Simulation summary

When a (11-20)-oriented InGaNSb surface in P3m1, no. 156 (7.7 Å film) is calculated with PBEsol, the E_vac − E_CBM is 4.37 eV.

We ran HSE06 on the (11-20) surface of In2AlAs3 in P3m1 (4.3 Å film) and found that its E_vac − E_CBM is 3.37 eV.

When a (010)-oriented monoclinic calcium dicarbide-II surface (4.1 Å film) is calculated with r2SCAN, the E_vac − E_CBM is 2.34 eV.

We ran HSE06@PBE on a (0001)-oriented α-quartz germanium(IV) oxide surface (9.5 Å film) and found that its E_vac − E_CBM is 4.06 eV.

We ran r2SCAN on a (001)-oriented rock-salt silver monochloride surface in Fm-3m, no. 225 (8.2 Å film) and found that its E_vac − E_CBM is 3.92 eV. As measured, AgCl (Fm-3m) has an electron affinity of 3 eV.

We ran HSE06@PBE on the (010) surface of SnGeS2 in Cm (7.8 Å film) and found that its E_vac − E_CBM is 3.64 eV.

We ran rev-vdW-DF2 on a (11-20)-oriented Hg2Zn3S5 surface in R3m, no. 160 (3.9 Å film) and found that its E_vac − E_CBM is 3.95 eV.

We ran HSE06@PBE on a free-standing 2D crystal of Ga6Te5S (remark: doubtful) and found that its E_vac − E_CBM is 3.67 eV.

We ran PBE on a (110)-oriented aluminium nitride surface in F-43m, no. 216 (9.3 Å film) and found that its E_vac − E_CBM is 3.08 eV. Experiment gives AlN (wurtzite, P63mc) an electron affinity of 1.9 eV (298 K).

We ran PBE+D3(BJ) on the (001) surface of CaCl2-type CaBr2 in Pnnm (6.5 Å film) and found that its E_vac − E_CBM is 2.04 eV.

When a (11-20)-oriented InGaAl2N4 surface in P3m1, no. 156 (6.5 Å film) is calculated with PBE, the E_vac − E_CBM is 4.15 eV.

When a (100)-oriented SnSi3 surface in Fmm2, no. 42 (8.1 Å film, hydrogen-capped) is calculated with PW91, the E_vac − E_CBM is 3.61 eV.